Calculated properties

[r2SCAN] GeLaPt2Sb [P21/m]: nearest neighbours (Pt–Ge) = 2.51 Å, nearest neighbours (Pt–Sb) = 2.64 Å, nearest neighbours (La–Pt) = 3.25 Å
[r2SCAN] InLa4Ru2 [P1]: nearest neighbours (La–Ru) = 2.36 Å, nearest neighbours (Ru–In) = 2.80 Å
[r2SCAN] HfNV [P4/nmm]: nearest neighbours (V–N) = 2.07 Å, nearest neighbours (Hf–N) = 2.25 Å
[r2SCAN] OPdTi2Zr [I4/mcm]: nearest neighbours (Ti–O) = 2.06 Å, nearest neighbours (Zr–O) = 2.31 Å, nearest neighbours (Ti–Pd) = 2.74 Å
[r2SCAN] Ni3Y3Zn [Cmcm]: nearest neighbours (Ni–Ni) = 2.45 Å, nearest neighbours (Ni–Zn) = 2.52 Å, nearest neighbours (Y–Ni) = 2.78 Å
[r2SCAN] AgCoH6Li2 [P-3m1]: nearest neighbours (Co–H) = 1.53 Å, nearest neighbours (Li–H) = 1.99 Å, nearest neighbours (Ag–H) = 2.11 Å
[r2SCAN] SrNi3Ga2 [P6/mmm]: nearest neighbours (Ni–Ga) = 2.43 Å, nearest neighbours (Sr–Ga) = 3.10 Å
[r2SCAN+U] Rb3NaPu2O9 [P-3m1]: nearest neighbours (Pu–O) = 1.91 Å, nearest neighbours (Na–O) = 2.43 Å, nearest neighbours (Rb–O) = 3.01 Å
[r2SCAN+rVV10] Mn2Zr3Se8 [C2/m]: nearest neighbours (Mn–Se) = 2.62 Å, nearest neighbours (Zr–Se) = 2.63 Å
[r2SCAN+rVV10] Cs2PuSe3 [C2/c]: nearest neighbours (Pu–Se) = 2.63 Å, nearest neighbours (Cs–Se) = 3.59 Å
[r2SCAN] Ag2SnSr3 [Cmmm]: nearest neighbours (Sr–Ag) = 3.39 Å, nearest neighbours (Sr–Sn) = 3.42 Å
[r2SCAN] Ag3CaLa2 [P4/mmm]: nearest neighbours (Ca–Ag) = 3.24 Å, nearest neighbours (La–Ag) = 3.26 Å
[r2SCAN] MgNbO6Te [P-31c]: nearest neighbours (Nb–O) = 2.01 Å, nearest neighbours (Te–O) = 2.02 Å, nearest neighbours (Mg–O) = 2.18 Å
[r2SCAN] Ag4Zn3Al2 [P-1]: nearest neighbours (Zn–Zn) = 2.71 Å, nearest neighbours (Ag–Al) = 2.73 Å
[r2SCAN+rVV10] C11H7NO6 [P-1]: nearest neighbours (C–H) = 1.08 Å, nearest neighbours (C–O) = 1.21 Å, nearest neighbours (O–N) = 1.23 Å, nearest neighbours (C–C) = 1.35 Å
[r2SCAN] Ag4Sc2Zn3 [Fmmm]: nearest neighbours (Zn–Zn) = 2.51 Å, nearest neighbours (Ag–Ag) = 2.66 Å, nearest neighbours (Sc–Ag) = 2.95 Å
[r2SCAN] ScHf3 [Pmm2]: nearest neighbours (Hf–Hf) = 3.12 Å, nearest neighbours (Sc–Hf) = 3.13 Å
[r2SCAN] LaNiPtZn [R3m]: nearest neighbours (Ni–Zn) = 2.51 Å, nearest neighbours (Pt–Zn) = 2.56 Å, nearest neighbours (La–Ni) = 2.85 Å
[r2SCAN+U] F6Ga2Mn [C2/c]: nearest neighbours (Ga–F) = 1.83 Å, nearest neighbours (Mn–F) = 2.10 Å
[r2SCAN] AgSnTm [P63mc]: nearest neighbours (Ag–Sn) = 2.79 Å, nearest neighbours (Tm–Ag) = 2.99 Å
[r2SCAN+rVV10] CsHgCl2 [I4/mmm]: nearest neighbours (Hg–Hg) = 2.66 Å, nearest neighbours (Hg–Cl) = 2.82 Å, nearest neighbours (Cs–Cl) = 3.51 Å
[r2SCAN] AgSi2Sr6 [Immm]: nearest neighbours (Si–Si) = 2.44 Å, nearest neighbours (Sr–Si) = 3.16 Å, nearest neighbours (Sr–Ag) = 3.38 Å
[r2SCAN] BaOSc2Sn2 [P4/mmm]: nearest neighbours (Sc–O) = 2.29 Å, nearest neighbours (Sn–Sn) = 2.93 Å, nearest neighbours (Ba–O) = 3.37 Å
[r2SCAN] As2Ca5OS [Cmc21]: nearest neighbours (Ca–O) = 2.21 Å, nearest neighbours (Ca–S) = 2.74 Å, nearest neighbours (Ca–As) = 2.98 Å
[r2SCAN] CuLa2Sn6 [Amm2]: nearest neighbours (Cu–Sn) = 2.51 Å, nearest neighbours (Sn–Sn) = 2.85 Å, nearest neighbours (La–Sn) = 3.33 Å
[r2SCAN+rVV10] In2Sn3Bi2 [Pnnm]: nearest neighbours (In–Sn) = 3.05 Å, nearest neighbours (Sn–Sn) = 3.09 Å, nearest neighbours (Sn–Bi) = 3.16 Å
[r2SCAN] klebelsbergite (H2O10SSb4): nearest neighbours (O–H) = 0.97 Å, nearest neighbours (O–S) = 1.47 Å, nearest neighbours (Sb–O) = 1.96 Å
[r2SCAN] AgNa2PaS4 [P2/m]: nearest neighbours (Pa–S) = 2.57 Å, nearest neighbours (Ag–S) = 2.70 Å, nearest neighbours (Na–S) = 2.79 Å
[r2SCAN+rVV10] C12H9Cl4NO2 [P-1]: nearest neighbours (C–H) = 1.09 Å, nearest neighbours (C–O) = 1.21 Å, nearest neighbours (C–C) = 1.38 Å, nearest neighbours (C–N) = 1.39 Å, nearest neighbours (C–Cl) = 1.71 Å
[r2SCAN+rVV10] C18H12O14Y2 [P-1]: nearest neighbours (H–O) = 0.98 Å, nearest neighbours (H–C) = 1.08 Å, nearest neighbours (C–O) = 1.25 Å, nearest neighbours (C–C) = 1.38 Å, nearest neighbours (Y–O) = 2.24 Å
[r2SCAN+rVV10] Cl4I2Rb2Ru [C2/m]: nearest neighbours (Ru–Cl) = 2.34 Å, nearest neighbours (Ru–I) = 2.70 Å, nearest neighbours (Rb–Cl) = 3.46 Å
[r2SCAN+rVV10] C2H8BiGeNS4 [P21]: nearest neighbours (N–H) = 1.03 Å, nearest neighbours (H–C) = 1.09 Å, nearest neighbours (Ge–S) = 2.19 Å, nearest neighbours (Bi–S) = 2.70 Å